Calculated properties

Electron transport in rhombohedral CaLaNS in R3m was studied in r²SCAN + spin-orbit coupling, where its thermopower at 900 K for a doping level of 1e+18 cm⁻³ equals -704 uV/K, its thermopower at 900 K for a doping level of 1e+19 cm⁻³ equals -506 uV/K, its thermopower at 900 K for a doping level of 1e+20 cm⁻³ equals -310 uV/K and its thermopower at 900 K for a doping level of 1e+21 cm⁻³ equals -131 uV/K.
Within r²SCAN + spin-orbit coupling, electron transport in orthorhombic RbOH·H2O in Cmc21 is found to have a thermopower at 900 K for a doping level of 1e+18 cm⁻³ of -534 uV/K, a thermopower at 900 K for a doping level of 1e+19 cm⁻³ of -338 uV/K and a thermopower at 900 K for a doping level of 1e+20 cm⁻³ of -156 uV/K.
Within HSE06 + spin-orbit coupling, electron transport in tetragonal CuSbAs2 in I-42d is found to have a thermopower at 900 K for a doping level of 1e+18 cm⁻³ of -13 uV/K, a thermopower at 900 K for a doping level of 1e+19 cm⁻³ of -28 uV/K, a thermopower at 900 K for a doping level of 1e+20 cm⁻³ of -128 uV/K and a thermopower at 900 K for a doping level of 1e+21 cm⁻³ of -101 uV/K.
Within r²SCAN + spin-orbit coupling, electron transport in tetragonal In4GeS3 in I4/mmm (remark: The undoped crystal's own electrons and holes change the coefficient by 10 μV/K or more up to 10²¹ per cm³ at 300 K, up to 10²¹ at 600 K and up to 10²¹ at 900 K, and the second set's often at heavier doping and lower temperature too. Those values hang on the overlap, and on giving electrons and holes the same relaxation time. r2SCAN can close a real gap. HSE06 gives these bands no gap) is found to have a thermopower at 900 K for a doping level of 1e+18 cm⁻³ of -8 uV/K, a thermopower at 900 K for a doping level of 1e+19 cm⁻³ of -8 uV/K, a thermopower at 900 K for a doping level of 1e+20 cm⁻³ of -7 uV/K and a thermopower at 900 K for a doping level of 1e+21 cm⁻³ of -5 uV/K.
P-type conduction in monoclinic barium strontium calcium telluride (Ba2SrCa3Te6) in C2/m was studied in HSE06 + spin-orbit coupling, where its thermopower at 900 K for a doping level of 1e+18 cm⁻³ equals 603 uV/K, its thermopower at 900 K for a doping level of 1e+19 cm⁻³ equals 406 uV/K, its thermopower at 900 K for a doping level of 1e+20 cm⁻³ equals 217 uV/K and its thermopower at 900 K for a doping level of 1e+21 cm⁻³ equals 69 uV/K.
P-type conduction in trigonal calcium zinc oxide (CaZn7O8) in P3m1 was studied in HSE06 + spin-orbit coupling, where its thermopower at 900 K for a doping level of 1e+18 cm⁻³ equals 818 uV/K, its thermopower at 900 K for a doping level of 1e+19 cm⁻³ equals 620 uV/K, its thermopower at 900 K for a doping level of 1e+20 cm⁻³ equals 422 uV/K and its thermopower at 900 K for a doping level of 1e+21 cm⁻³ equals 226 uV/K.
Electron transport in orthorhombic KBePO4 in Pna21 was studied in r²SCAN + spin-orbit coupling, where its thermopower at 900 K for a doping level of 1e+18 cm⁻³ equals -561 uV/K, its thermopower at 900 K for a doping level of 1e+19 cm⁻³ equals -364 uV/K and its thermopower at 900 K for a doping level of 1e+20 cm⁻³ equals -178 uV/K.
Electron transport in trigonal thallium tin fluoride (Tl2SnF6) in P-3m1 was studied in r²SCAN + spin-orbit coupling, where its thermopower at 900 K for a doping level of 1e+18 cm⁻³ equals -642 uV/K, its thermopower at 900 K for a doping level of 1e+19 cm⁻³ equals -444 uV/K, its thermopower at 900 K for a doping level of 1e+20 cm⁻³ equals -252 uV/K and its thermopower at 900 K for a doping level of 1e+21 cm⁻³ equals -101 uV/K.
Within r²SCAN + spin-orbit coupling, holes in Ba3CrN3 in P63/m (remark: The undoped crystal's own electrons and holes change the coefficient by 10 μV/K or more up to 10²⁰ per cm³ at 300 K, up to 10²¹ at 600 K and up to 10²¹ at 900 K, and the second set's often at heavier doping and lower temperature too. Those values, of which some even have their sign reversed, hang on the overlap, and on giving electrons and holes the same relaxation time. r2SCAN can close a real gap. HSE06 gives these bands no gap) is found to have a thermopower at 900 K for a doping level of 1e+18 cm⁻³ of -29 uV/K, a thermopower at 900 K for a doping level of 1e+19 cm⁻³ of -29 uV/K, a thermopower at 900 K for a doping level of 1e+20 cm⁻³ of -30 uV/K and a thermopower at 900 K for a doping level of 1e+21 cm⁻³ of -39 uV/K.
Within HSE06 + spin-orbit coupling, p-type conduction in orthorhombic Y2SiO4Se in Pbcm is found to have a thermopower at 900 K for a doping level of 1e+18 cm⁻³ of 742 uV/K, a thermopower at 900 K for a doping level of 1e+19 cm⁻³ of 543 uV/K, a thermopower at 900 K for a doping level of 1e+20 cm⁻³ of 344 uV/K and a thermopower at 900 K for a doping level of 1e+21 cm⁻³ of 139 uV/K.
Within r²SCAN + spin-orbit coupling, holes in InSbS4 in P2/m (remark: The undoped crystal's own electrons and holes change the coefficient by 10 μV/K or more up to 10¹⁸ per cm³ at 600 K and up to 10¹⁹ at 900 K, and the second set's often at heavier doping and lower temperature too. Those values, of which some even have their sign reversed, hang on the gap, and on giving electrons and holes the same relaxation time. r2SCAN usually makes a gap too narrow. HSE06 gives these bands a gap of 1.13 eV) is found to have a thermopower at 900 K for a doping level of 1e+18 cm⁻³ of -113 uV/K, a thermopower at 900 K for a doping level of 1e+19 cm⁻³ of 213 uV/K, a thermopower at 900 K for a doping level of 1e+20 cm⁻³ of 329 uV/K and a thermopower at 900 K for a doping level of 1e+21 cm⁻³ of 174 uV/K.
Within HSE06 + spin-orbit coupling, holes in Ca3Cu2Zn2As4 in P-3m1 is found to have a thermopower at 900 K for a doping level of 1e+18 cm⁻³ of 196 uV/K, a thermopower at 900 K for a doping level of 1e+19 cm⁻³ of 307 uV/K and a thermopower at 900 K for a doping level of 1e+20 cm⁻³ of 148 uV/K.